Simulation summary

the elementary reaction ZrI4(ads) + AlI2(ads) → AlI3(ads) + ZrI3(ads) on the Al-terminated (110) surface of ZrAl3 (D0_23) was studied in harmonic transition-state theory on r2SCAN+rVV10//rev-vdW-DF2 (remark: the same calculation in rev-vdW-DF2 missed its lab check on barriers; only an estimate, as no saddle converged; further bonds break past the saddle), where its log10 of the forward rate coefficient in s⁻¹ per surface site at 200 °C, for unit coverages of the reactants equals 6.8, its log10 of the forward rate coefficient in s⁻¹ per surface site at 300 °C, for unit coverages of the reactants equals 7.8, its log10 of the forward rate coefficient in s⁻¹ per surface site at 400 °C, for unit coverages of the reactants equals 8.6 and its log10(k_rev/s⁻¹) at 300 °C, per site at unit coverages equals 10.9.